DFT results

Within MACE-MPA-0 (machine-learned potential), YMnIr2Al in I-4m2 (remark: not the ground state) is found to have a ΔEf of -0.64 eV/atom. Within GGA-PBEsol, SrPbTi2O6 in Pmm2 is found to have a ΔEf of -2.82 eV/atom. Within r²SCAN+rVV10+SOC, GaLiMg2S4 in I-42m is found to have a ΔEf of -1.47 eV/atom. Within SevenNet-0 (machine-learned potential), Ga2Al3As5 in Cm is found to have a ΔEf of -0.44 eV/atom. Within r²SCAN, NaCsSe in P4_2/mmc is found to have a ΔEf of -1.06 eV/atom. Within rVV10, ScYGeO5 in C2/c (remark: doubtful: it includes the strain energy of another functional's geometry) is found to have a ΔEf of -2.99 eV/atom. Within HSE, AlCo2Lu2 in Immm is found to have a ΔEf of -0.18 eV/atom. In2Ga3P3TeSe2 in Pmm2 was studied in HSE (remark: doubtful: it includes the strain energy of another functional's geometry), where its ΔEf equals -0.50 eV/atom.